crystal  symmetry  functional  ΔE(VB1–VB2) [eV]
Y₂SbH₃  C2/m  r2SCAN  0.30
matlockite-type BaIF  P4/nmm  r2SCAN+rVV10  0.00
CdSb-type zinc monoantimonide  -  r2SCAN  0.00
Rb₂Na₃IO₆  C2/m  r2SCAN  0.00
scandium sesquisulfide  P3̄m1  r2SCAN+rVV10  0.15
Na₂MgSiO₄  Pc  r2SCAN  0.01
CsSm2Ag3Te5  Cmcm  r2SCAN+rVV10  0.08
RbNaCeS₃  P2₁/m  r2SCAN+rVV10  0.00